Calculated properties

r²SCAN run on Ba2ScOsO6 (Fm-3m, cubic) finished: volumetric mass density = 7.41 g/cm^3, ΔE vs. competing phases = -122 meV per atom, cohesive energy = 6.10 eV/atom
HSE06 run on In5SnSb3Te (P1) finished: calculated direct gap E_g^dir = 0.31 eV